With r²SCAN, we obtain for orthorhombic Cr2MnC (chromium manganese carbide) (space group #62) a calculated energy band gap of 0.00 eV. Calculations on monoclinic VCr3Ni3 intermetallic (space group #6) with r²SCAN yield an atomic volume of 11.9 Å³/atom. With r²SCAN+rVV10, we obtain for monoclinic AuSbO (space group #11) an atomic volume of 18.9 Å³/atom. Calculations on trigonal Nb6Mn6BeSi3As2 (space group #143) with r²SCAN yield a decomposition energy ΔEd (compound minus competing phases) of 1 meV/atom and a density of states at the Fermi level of 0.35 per eV per atom. Calculations on triclinic C26H22O2N6S16 (space group #2) with HSE06+D3 yield an atomic volume of 13.2 Å³/atom. Calculations on tetragonal GeSi2Se6 (space group #122) with r²SCAN+rVV10 yield a formation energy from the elements of -0.44 eV atom⁻¹. Calculations on Cs2TlErBr6 (space group P21/c) with HSE (remark: 4f levels left out) yield a calculated energy band gap of 4.63 eV. Calculations on rhombohedral Ca2Zr4MnZnAs7 (space group #160) with r²SCAN yield a theoretical density of 5.65 g/cm^3, a decomposition energy ΔEd (compound minus competing phases) of 40 meV/atom, a cohesive energy of the solid of 4.60 eV atom⁻¹ and a density of states at the Fermi level of 0.35 per eV per atom. With r²SCAN+U, we obtain for monoclinic BiCoO3 (bismuth cobalt oxide) (space group #9) a largest altermagnetic band splitting of 0.38 eV, an avg. altermagnetic splitting ΔE_avg of 0.081 eV and an energy of the lowest non-altermagnetic order relative to the lowest altermagnetic order of 57.3 meV per magnetic atom. With r²SCAN+rVV10, we obtain for orthorhombic SrCdI4 (strontium cadmium iodide) (space group #63) a magnetization M of 0.00 μB/atom. Calculations on Gd2TaO5 (space group C2/m) with PET-OMat, harmonic, on a structure that the potential relaxed and DFT didn't yield a lowest zone-center optical phonon frequency (MLIP, imaginary shown as negative) of 86 cm^-1, a MLIP highest zone-center phonon frequency without the non-analytical correction of 696 cm^-1, a minimum phonon frequency over cell-doubling q-points with a machine-learned interatomic potential (negative values denote imaginary frequencies) of 45 cm^-1, a wavenumber of the largest imaginary mode from a machine-learned force field (written as negative, 0 if absent) of 0 cm^-1, a highest phonon frequency from a machine-learned interatomic potential of 696 cm^-1 and an average vibrational frequency calculated with a machine-learned force field of 301 cm^-1. Calculations on tetragonal CuHfF2 (copper hafnium fluoride) (space group #139) with r²SCAN yield a theoretical density of 7.51 g/cm^3, a decomposition energy ΔEd (compound minus competing phases) of 339 meV/atom, a cohesive energy of the solid of 5.28 eV atom⁻¹ and a density of states at the Fermi level of 0.42 per eV per atom.